First-principles data

| Formula | Symmetry | System | Functional | Result |
|---|---|---|---|---|
| Ba2GaSi | Amm2 | - | DFT (r2SCAN) | modulus of elasticity in shear 18.4 GPa; Young's modulus 45.4 GPa; Poisson's ratio σ 0.23; crystal density 4.59 g/cm³; incompressibility K 27.6 GPa; universal anisotropy index A^U 1.0 |
| Ca2InGaF8 | P2/m | - | DFT (r2SCAN) | convex hull distance ΔE<sub>hull</sub> 103 meV per atom; cohesive energy 4.67 eV atom⁻¹; crystal density 3.74 g/cm³ |
| IrS<sub>5</sub>Y<sub>6</sub> | C2/m | - | DFT (r2SCAN) | stiffness matrix element C<sub>44</sub> 59.7 GPa; stiffness matrix element C<sub>55</sub> 58.4 GPa; stiffness matrix element C<sub>66</sub> 47.9 GPa; stiffness matrix element C<sub>15</sub> -12.9 GPa; stiffness matrix element C<sub>25</sub> 13.0 GPa; stiffness matrix element C<sub>35</sub> 1.3 GPa |
| CuF<sub>8</sub>K<sub>2</sub>Pb | P-1 | - | DFT (r2SCAN) | hole effective mass along a direction 14° from [1−10] 24 m₀; hole effective mass along a direction 14° from [01−1] 35 m₀ |
| NaCoS2 | P-3m1 | - | hybrid DFT (HSE06) | computed direct band gap 2.60 eV; computed SOC-corrected band gap 2.02 eV |
| H<sub>6</sub>Li<sub>4</sub>Ru | R-3c | - | DFT (r2SCAN) | electron eff. mass (ab plane) 0.75 m₀; c-axis electron effective mass 0.77 m₀ |
| C<sub>14</sub>H<sub>14</sub>Cl<sub>2</sub>N<sub>2</sub>O<sub>4</sub>Pt | C2/c | - | r²SCAN+rVV10 | enthalpy of formation -0.30 eV atom⁻¹ |
| AlHf<sub>2</sub>Zr | P4/mmm | - | DFT (r2SCAN) | enthalpy of formation -0.26 eV atom⁻¹ |
| Ca3NF3 | Pm-3m | - | DFT (r2SCAN) | EFG V<sub>zz</sub> (Ca) -8.23 ×10²¹ V/m²; asymmetry parameter η of the Ca EFG tensor 0.00; magnitude of e²qQ/h at the Ca site 8.12 MHz; Ca NQR frequency ν<sub>NQR</sub> (highest line) 1.74 MHz; EFG V<sub>zz</sub> (N) 0.00 ×10²¹ V/m²; EFG V<sub>zz</sub> (F) -2.24 ×10²¹ V/m² |
| Au<sub>4</sub>Si<sub>2</sub>Y | Cmmm | - | DFT (r2SCAN) | NN Si–Si separation 2.32 angstrom; d<sub>NN</sub>(Au–Si) 2.47 angstrom; d<sub>NN</sub>(Y–Au) 3.19 angstrom |
| Fe<sub>4</sub>GaTa<sub>3</sub> | R-3m | - | DFT (r2SCAN) | mean atomic volume 13.8 Å³ per atom |
| BCoH<sub>2</sub>NaO<sub>9</sub>P<sub>2</sub> | P2<sub>1</sub>/c | - | r²SCAN+U | width of the fully spin-polarized energy window below the VBM 0.51 eV; energy separation between the spin-up and spin-down conduction band minima 1.26 eV |
| NbSbTa<sub>2</sub> | P4<sub>2</sub>/mmc | - | DFT (r2SCAN) | Ta 5d projected DOS at the Fermi level (states/eV per Ta atom) 0.38; Nb 4d projected DOS at the Fermi level (states/eV per Nb atom) 0.39; Sb 5s projected DOS at the Fermi level (states/eV per Sb atom) 0.004; Sb 5p projected DOS at the Fermi level (states/eV per Sb atom) 0.021 |
| Ag<sub>4</sub>InZn<sub>4</sub> | I4/mmm | - | DFT (r2SCAN) | ε″ (interband, 0.5 eV) 34; ε″ (interband, 0.75 eV) 32; ε″ (interband, 1 eV) 33; ε″ (interband, 1.25 eV) 32; ε″ (interband, 1.5 eV) 21; ε″ (interband, 2 eV) 13 |
| Ag<sub>2</sub>Ba<sub>4</sub>In | R-3m | - | DFT (r2SCAN) | d<sub>NN</sub>(Ba–In) 3.53 angstrom; d<sub>NN</sub>(Ba–Ag) 3.54 angstrom |
| IrSr<sub>4</sub>Zn<sub>3</sub> | Pmm2 | 193Ir nuclear gamma resonance (NGR) spectrum | DFT (r2SCAN) | Ir IS vs. Ir metal 1.57 mm/s |